DFT results

MgPdTeO6 (P-31c) (at 300 K) was studied in r²SCAN, where its median phonon group velocity (heat-carrying modes, κ_max direction) equals 2.8 km s⁻¹ and its median phonon lifetime (heat-carrying modes, κ_max direction) equals 14 ps.

Within r2SCAN+rVV10, CsHoSiS4 (P212121) (at 300 K) is found to have a median phonon group velocity (heat-carrying modes, κ_max direction) of 1.2 km s⁻¹ and a median phonon lifetime (heat-carrying modes, κ_max direction) of 8.3 ps.

PtGeS₄ (C2/m) (at 600 K) was studied in r2SCAN+rVV10, where its median phonon group velocity (heat-carrying modes, κ_max direction) equals 2.9 km s⁻¹ and its median phonon lifetime (heat-carrying modes, κ_max direction) equals 8.9 ps.

HgWO4 (C2/c) (at 600 K) was studied in r²SCAN, where its median phonon group velocity (heat-carrying modes, κ_max direction) equals 1.6 km s⁻¹ and its median phonon lifetime (heat-carrying modes, κ_max direction) equals 4.2 ps.

Within r2SCAN+U, Cu₂CoO₃ (Pmmn) (at 600 K) is found to have a median phonon group velocity (heat-carrying modes, minimum-κ direction) of 1.8 km s⁻¹ and a median lifetime of heat-carrying phonons along the direction of lowest thermal conductivity of 14 ps.

BiGa₂S₄ (P4/nnc) (at 300 K) was studied in r²SCAN, where its median phonon group velocity (heat-carrying modes, minimum-κ direction) equals 1.5 km s⁻¹ and its median lifetime of heat-carrying phonons along the direction of lowest thermal conductivity equals 47 ps.

Within r²SCAN, Sc₂OSe₂ (C2/m) (at 300 K) is found to have a median phonon group velocity (heat-carrying modes, κ_max direction) of 2.3 km s⁻¹ and a median phonon lifetime (heat-carrying modes, κ_max direction) of 6.8 ps.

TeO₂ (P1̄) (at 300 K) was studied in r2SCAN+rVV10, where its median phonon group velocity (heat-carrying modes, minimum-κ direction) equals 1.5 km s⁻¹ and its median lifetime of heat-carrying phonons along the direction of lowest thermal conductivity equals 16 ps.